Computed values

lacunar spinel GaV4Se8 (F-43m, cubic), Fe at the vanadium position (Fe(V)), doped with 6.25% iron by HSE (remark: doubtful) => net spin moment of the cell 17 μB, largest spin moment on one atom 1.542 μB
GaYF6 (Fm-3m, cubic), neutral Y-site vacancy (V(Y)), 32 atoms per supercell by mTASK => net spin moment of the cell 3 μB, largest spin moment on one atom 0.398 μB
VRb2As2 (Ibam, orthorhombic), Cr at the vanadium position (Cr(V)), 1 out of 6 by r²SCAN => net spin moment of the cell 7 μB, largest spin moment on one atom 2.772 μB
Na6S2O9 (I4/mmm, tetragonal), N at the O position (N(O)) (6-fold site), 1 out of 18 by r²SCAN => net spin moment of the cell 1 μB, largest spin moment on one atom 0.615 μB
3R-MoS2, Ge at the Mo position (Ge(Mo)), 1 out of 16 by rVV10 (remark: doubtful: the moment doesn't fit the electron count, so bands are partly filled on this k-mesh) => net spin moment of the cell 1.75 μB, largest spin moment on one atom 0.184 μB
TaTlF6 (R-3m, rhombohedral), neutral F-site vacancy (V(F)), 24 atoms per supercell by GGA-PBEsol => net spin moment of the cell 0.999 μB, largest spin moment on one atom 0.454 μB
ordered BiSbSe1.5Te1.5, neutral Sb on the Te site (Sb(Te)) (3-fold site) in a sheet, 20 atoms per supercell by r²SCAN => net spin moment of the cell 1 μB, largest spin moment on one atom 0.208 μB
thortveitite-type Sc2Si2O7, Na dopant on a Sc site, sublattice concentration 1/6 by r²SCAN => net spin moment of the cell 2 μB, largest spin moment on one atom 0.282 μB
Mn2MgP2O8F2 (P-1, triclinic), neutral Mn-site vacancy (V(Mn)) (site 1 of 2), 30 atoms per supercell by r²SCAN+rVV10 => net spin moment of the cell 3 μB, largest spin moment on one atom 2.632 μB
AlB2 (P6/mmm), Cr substituting for Al, 12.5% Cr by HSE (remark: doubtful) => net spin moment of the cell 2.526 μB, largest spin moment on one atom 2.639 μB
FeLa2LiO6 (R-3, rhombohedral), Ag at the Fe position (Ag(Fe)), 1 out of 4 by GGA-PBEsol (remark: not the ground state) => net spin moment of the cell 9 μB, largest spin moment on one atom 2.229 μB
SrSbO2Cl (Cmcm, orthorhombic), neutral Sb-site vacancy (V(Sb)), 30 atoms per supercell by r²SCAN => net spin moment of the cell 1 μB, largest spin moment on one atom 0.127 μB
double perovskite YBa2SbO6, Mo at the Sb position (Mo(Sb)), 1 out of 4 by GGA-PBEsol => net spin moment of the cell 1 μB, largest spin moment on one atom 0.541 μB
RhNiF6 (R-3, rhombohedral), neutral F interstitial (F(i)), 32 atoms per supercell by OFR2 => net spin moment of the cell 11 μB, largest spin moment on one atom 1.733 μB
rock-salt NiO, Au at the Ni position (Au(Ni)), doped with 3.7% gold by r²SCAN (remark: not the ground state) => net spin moment of the cell 51 μB, largest spin moment on one atom 1.700 μB
MgGeO3 ilmenite, Mn at the Mg position (Mn(Mg)), 1 out of 8 by PBEsol+SOC => net spin moment of the cell 4.999 μB, largest spin moment on one atom 4.416 μB, largest orbital moment on one atom, in size 0.000 μB
Ag2FeSiS4 (Pc), neutral Ag interstitial, 32-atom cell by HSE12s => net spin moment of the cell 15 μB, largest spin moment on one atom 3.504 μB
β-CdUO4, neutral O-site vacancy (V(O)) (3-fold site), 24 atoms per supercell by N12 => net spin moment of the cell 1.994 μB, largest spin moment on one atom 0.938 μB
NaScP2S6 (Fdd2), Zr substituting for Sc, 1 in 4 by optPBE-vdW => net spin moment of the cell 0.998 μB, largest spin moment on one atom 0.511 μB
CrV2S4Se2 (P3m1, trigonal), Br at the Se position (Br(Se)) (site 2 of 2), 1 out of 8 by r²SCAN+rVV10 (remark: doubtful: the moment doesn't fit the electron count, so bands are partly filled on this k-mesh) => net spin moment of the cell 16.69 μB, largest spin moment on one atom 2.741 μB
Sn2TiO4 (P42/mbc), Zr substituting for Sn, 1 in 8 by LDA (remark: doubtful: the moment doesn't fit the electron count, so bands are partly filled on this k-mesh) => net spin moment of the cell 1.026 μB, largest spin moment on one atom 0.385 μB
CrK2FrO4 (I-42m, tetragonal), neutral Cr-site vacancy (V(Cr)), 32 atoms per supercell by r²SCAN+rVV10 => net spin moment of the cell 2 μB, largest spin moment on one atom 0.380 μB
Rb2Cu2TiS4 (P42/mcm), Zn substituting for Cu, 1 in 8 by SOGGA11 => net spin moment of the cell 0.901 μB, largest spin moment on one atom 0.293 μB
orthorhombic ZnGeN2 (Pna21), V substituting for Ge, 1 in 8 by LAK => net spin moment of the cell 1 μB, largest spin moment on one atom 0.967 μB
HgCd5S3Se3 (P3m1, trigonal), Li at the Hg position (Li(Hg)), 1 out of 4 by r²SCAN (remark: doubtful: the moment doesn't fit the electron count, so bands are partly filled on this k-mesh) => net spin moment of the cell 0.556 μB, largest spin moment on one atom 0.104 μB
AuRbS2O8 (P-1, triclinic), neutral interstitial Cu (Cu(i)), 36 atoms per supercell by r²SCAN (remark: doubtful: the cell isn't fully relaxed) => net spin moment of the cell 1 μB, largest spin moment on one atom 0.541 μB
Pb2CdSTe2 (P-3m1), neutral Te-on-Cd antisite, 24-atom cell by r²SCAN (remark: doubtful) => net spin moment of the cell 0.335 μB, largest spin moment on one atom 0.104 μB
orthorhombic Cu2GeSe3, Ti at the Cu position (Ti(Cu)), 1 out of 10 by HSE => net spin moment of the cell 1.632 μB, largest spin moment on one atom 1.351 μB
γ-InSe (R3m, rhombohedral), vanadium at the Se position (site 1 of 2), 1 out of 14 by r²SCAN+D3(BJ) => net spin moment of the cell 5 μB, largest spin moment on one atom 3.247 μB
In4Se3S (P63mc), As substituting for S, 1 in 6 by MS0 (remark: doubtful) => net spin moment of the cell 0.125 μB, largest spin moment on one atom 0.030 μB
TiSn2S2Se4 (P-3m1), I substituting for Se (next to 3 Ti), 1 in 16 by r²SCAN+D3(BJ) (remark: doubtful) => net spin moment of the cell 0.999 μB, largest spin moment on one atom 0.291 μB
VLaO4 (P21/c, monoclinic), P at the O position (P(O)) (site 2 of 4), 1 out of 16 by LDA => net spin moment of the cell 1 μB, largest spin moment on one atom 0.673 μB